First-principles data

DFT-PBEsol gives Cs₂YbBrCl₃ (Cmcm) a B_0 of 21 GPa.